Simulation summary

Compound; Symmetry; System; Method; Remark; Result
MgY3C; Pm-3m; -; HSE06; -; density of states within about 0.4 eV of the Fermi level 0.699 states/eV per atom
CoNi3Ge2; P4mm; -; rSCAN; -; density of states within about 0.4 eV of the Fermi level 0.741 states/eV per atom
Ti6WIr5; Cmmm; -; BEEF-vdW; -; density of states within about 0.4 eV of the Fermi level 0.902 states/eV per atom
ordered Ba0.5Sr0.5NiS3; P-3m1; periodic 2/2 multilayer; PBEsol; doubtful: the average over energy may be far from the value at the Fermi level itself, and can even change the other way; density of states within about 0.4 eV of the Fermi level 0.538 states/eV per atom
nickel monosilicide; Pmmn; -; PBEsol+SOC; -; density of states within about 0.4 eV of the Fermi level 0.281 states/eV per atom
HfRh2As2; P-3m1; -; vdW-DF; -; density of states within about 0.4 eV of the Fermi level 0.538 states/eV per atom
NiPtCu6; P4/nmm; periodic 2/2 multilayer; BLYP; -; density of states within about 0.4 eV of the Fermi level 0.386 states/eV per atom
LaIrPdSb2; P4/nmm; -; optB88-vdW; -; density of states within about 0.4 eV of the Fermi level 0.443 states/eV per atom
ordered Zr0.5Ti0.5TaCo; Cmme; periodic 2/2 multilayer; r2SCAN; -; density of states within about 0.4 eV of the Fermi level 1.049 states/eV per atom
HfFeZn2Ag2; P-4m2; periodic 2/2 multilayer; HSE06; -; "density of states within about 0.4 eV of the Fermi level 0.286 states/eV per atom; spin polarisation near the Fermi level -35.29 %; largest spin moment on one atom 3.169 μB"
A15 Mo3Ge; Pm-3n; -; PBEsol; -; density of states within about 0.4 eV of the Fermi level 0.489 states/eV per atom
CuNi; P-6m2; periodic 3/3 multilayer; SOGGA; -; "density of states within about 0.4 eV of the Fermi level 1.011 states/eV per atom; spin polarisation near the Fermi level -50.75 %; largest spin moment on one atom 0.656 μB"
W2Pt2AlCu; P2_1/m; periodic 2/2 multilayer; MN15-L; -; density of states within about 0.4 eV of the Fermi level 0.505 states/eV per atom
ZrSnS2TeSe; Pc; 2 + 2 superlattice; PBEsol; -; density of states within about 0.4 eV of the Fermi level 0.247 states/eV per atom
InCrFBrCl; Pmmm; periodic 1/1 multilayer; vdW-DF2; -; "density of states within about 0.4 eV of the Fermi level 0.172 states/eV per atom; spin polarisation near the Fermi level 99.96 %; largest spin moment on one atom 3.793 μB"
Ni2MnFe; Pmma; periodic 2/2 multilayer; r2SCAN-L; not the ground state; "density of states within about 0.4 eV of the Fermi level 0.977 states/eV per atom; spin polarisation near the Fermi level 13.79 %; largest spin moment on one atom 2.559 μB"